DFT results

According to r2SCAN+rVV10, TiCl4 adsorbed on the fluorinated wurtzite ZnO(10-10) surface with a surface F density of 11.9 nm⁻² (adsorbed without dissociation, 0.75/nm²) (remark: partly dissociated, with a bond stretched by over 18%; the surface is metastable, as it has a lower form; at best metastable, as a reacted form is lower in r2SCAN+rVV10; a bond of the surface opens) has a net Bader charge on the adsorbate of -0.02 e and a vacuum level shift on adsorption of -0.15 eV.

At the r2SCAN+rVV10 level, tBuOH adsorbed on Ru(0001), with a quarter layer of O in hcp hollows (2×2) (coverage 0.99 per nm², intact) shows a net Bader charge on the adsorbate of 0.07 e and a work function change on adsorption of -1.06 eV.

According to r2SCAN+rVV10, tris(N,N'-diisopropylformamidinato)indium adsorbed on bare Cu(111) (adsorbed without dissociation, 0.67/nm²) has a net Bader charge on the adsorbate of -0.01 e and a work function change on adsorption of -0.93 eV.

According to rev-vdW-DF2, CHNH on Mo(321) has a net Bader charge on the adsorbate of -1.03 e, a work function change on adsorption (one adsorbate per 1.11 nm²) of -0.43 eV and a highest harmonic wavenumber of the adsorbate of 3295 cm-1.

According to r2SCAN+rVV10, pyridine adsorbed on Si(111), with one CH3 on each top Si atom (coverage 0.87 per nm², intact) has a net Bader charge on the adsorbate of 0.01 e and a vacuum level shift on adsorption of -0.12 eV.

According to rev-vdW-DF2, SiHCl2 on W(110) (remark: some starts fell apart, so it may be short-lived) has a net Bader charge on the adsorbate of -0.59 e, a work function change on adsorption (one adsorbate per 1.14 nm²) of 0.14 eV and a highest harmonic wavenumber of the adsorbate of 1516 cm-1.

According to r2SCAN+rVV10, MeOH adsorbed on θ-TaN(0001), with a full layer of NH in the places of the next N (adsorbed without dissociation, 1.12/nm²) (remark: an idealized termination) has a net Bader charge on the adsorbate of -0.03 e and a work function change on adsorption of 0.40 eV.

According to rev-vdW-DF2, CH3CCHN(CH3)CH3 on the Al/Ni-terminated (110) surface of NiAl has a net Bader charge on the adsorbate of -1.02 e, a work function change on adsorption (one adsorbate per 0.94 nm²) of -1.19 eV and a highest harmonic wavenumber of the adsorbate of 3025 cm-1.

According to rev-vdW-DF2, CF on Rh(111) has a net Bader charge on the adsorbate of -0.30 e, a work function change on adsorption (one adsorbate per 1.01 nm²) of 0.10 eV and a highest harmonic wavenumber of the adsorbate of 1116 cm-1.

According to rev-vdW-DF2, SiOC(CH3)(CHC(CH3)(O)) adsorbed on Ir(111) has a net Bader charge on the adsorbate of 0.70 e, a work function change on adsorption (one adsorbate per 1.03 nm²) of -0.91 eV and a highest harmonic wavenumber of the adsorbate of 3047 cm-1.

According to rev-vdW-DF2, CHCC adsorbed on Al-terminated Al3Ta(110) has a net Bader charge on the adsorbate of -2.86 e, a work function change on adsorption (one adsorbate per 1.4 nm²) of 0.12 eV and a highest harmonic wavenumber of the adsorbate of 2948 cm-1.

According to r2SCAN+rVV10, (3-dimethylaminopropyl)dimethylindium adsorbed on hydroxylated β-Ga2O3(010), with 5.8 terminal OH and 5.8 bridging OH per nm² (adsorbed without dissociation, 0.73/nm²) (remark: partly dissociated, with a bond stretched by over 18%; a bond of the surface opens) has a net Bader charge on the adsorbate of 0.35 e and a vacuum level shift on adsorption of -1.14 eV.

At the rev-vdW-DF2 level, CHC on Ni(111) shows a net Bader charge on the adsorbate of -0.67 e, a work function change on adsorption (one adsorbate per 0.85 nm²) of -0.23 eV and a highest harmonic wavenumber of the adsorbate of 3028 cm-1.

According to rev-vdW-DF2, the SiH2I2 adsorbate on the silicon-terminated (111) face of CoSi2 already covered by 16.1 additional silicon atoms per square nanometer (periodic surface cell of 1.12 square nanometres) has a net Bader charge on the adsorbate of 0.00 e, a work function change on adsorption of -0.29 eV and a highest harmonic wavenumber of the adsorbate of 2186 cm-1.

At the r2SCAN+rVV10 level, AlMe2Cl adsorbed on hydroxylated anatase TiO2(001), with 4.7 terminal OH per nm² (adsorbed without dissociation, 0.78/nm²) (remark: the real surface's reconstruction is left out; at best metastable, as a reacted form is lower in r2SCAN+rVV10) shows a net Bader charge on the adsorbate of 0.06 e and a vacuum level shift on adsorption of 0.37 eV.

At the r2SCAN+rVV10 level, AlMe2Cl adsorbed on α-quartz SiO2(0001) with 9.7 F per nm² (adsorbed without dissociation, 0.70/nm²) (remark: at best metastable, as a reacted form is lower in r2SCAN+rVV10) shows a net Bader charge on the adsorbate of 0.05 e and a vacuum level shift on adsorption of 0.18 eV.

At the r2SCAN+rVV10 level, H2S on the bare TiC(100) surface (adsorbed without dissociation, 0.82/nm²) (remark: at best metastable, as a reacted form is lower in r2SCAN+rVV10) shows a net Bader charge on the adsorbate of 0.02 e and a work function change on adsorption of -0.36 eV.

At the rev-vdW-DF2 level, CH adsorbed on Al/Sc-terminated Al3Sc(111) precovered with 13.8 N per nm² (1.16 nm² cell) (remark: the surface itself rearranges; the layer rearranges into a higher form than its reference, and a lower one may exist; an adsorbed state may be short-lived; the layer has a lower arrangement that the search missed; the layer is metastable) shows a net Bader charge on the adsorbate of -2.05 e, a work function change on adsorption of -0.15 eV and a highest harmonic wavenumber of the adsorbate of 2976 cm-1.

At the r2SCAN+rVV10 level, SiMeCl3 adsorbed on bare α-Al2O3(0001) (adsorbed without dissociation, 0.73/nm²) (remark: at best metastable, as a reacted form is lower in r2SCAN+rVV10) shows a net Bader charge on the adsorbate of 0.00 e and a vacuum level shift on adsorption of -0.29 eV.

At the r2SCAN+rVV10 level, TiCl4 on the bare surface of amorphous HfO2 (adsorbed without dissociation, 0.84/nm²) (remark: partly dissociated, with a bond stretched by over 18%; one small patch, and a learned potential made the glass) shows a net Bader charge on the adsorbate of -0.25 e and a vacuum level shift on adsorption of 0.97 eV.

According to rev-vdW-DF2, atomic Cu adsorbed on Al-terminated θ-CuAl2(001) precovered with 9.6 Cl per nm² (periodic surface cell of 1.46 square nanometres) (remark: the surface itself rearranges; the layer rearranges into a lower form than its reference; an adsorbed atom has sunk below the surface; an adsorbed state may be short-lived; may include a further rebuilding of the surface) has a net Bader charge on the adsorbate of -1.37 e, a work function change on adsorption of 0.03 eV and a highest harmonic wavenumber of the adsorbate of 184 cm-1.

At the r2SCAN+rVV10 level, Hf(OMe)4 adsorbed on TiN(111), with a full layer of O in the places of the next N, and H on one O in three (adsorbed without dissociation, 1.08/nm²) (remark: an idealized termination) shows a net Bader charge on the adsorbate of 0.10 e and a work function change on adsorption of -0.60 eV.

At the rev-vdW-DF2 level, SiF3 adsorbed on Si-terminated tetragonal WSi2(112) shows a net Bader charge on the adsorbate of -0.30 e, a work function change on adsorption (one adsorbate per 1.24 nm²) of 0.51 eV and a highest harmonic wavenumber of the adsorbate of 897 cm-1.

At the r2SCAN+rVV10 level, thiophene adsorbed on bare α-MoO3(010) (adsorbed without dissociation, 0.77/nm²) (remark: the gap nearly closes, so it's sensitive to the cell and method) shows a net Bader charge on the adsorbate of 0.10 e and a vacuum level shift on adsorption of -0.29 eV.